First-principles data

Formula	Symmetry	Functional	Result
MnAg20Au15	Pmm2	r2SCAN	density 13.75 g/cm³; energy above competing phases 24 meV/atom; cohesive energy 3.18 eV/atom; states at Fermi level 0.25 per eV per atom
Na2ZnGeS4	I-4	r2SCAN+rVV10	density 2.92 g/cm³; energy above competing phases 14 meV/atom; cohesive energy 3.52 eV/atom
I3Br	P-1	r2SCAN+rVV10	density 4.54 g/cm³; energy above competing phases 35 meV/atom; cohesive energy 1.48 eV/atom
Sr4MoO6	R-3c	r2SCAN	density 5.42 g/cm³; energy above competing phases 49 meV/atom; cohesive energy 5.49 eV/atom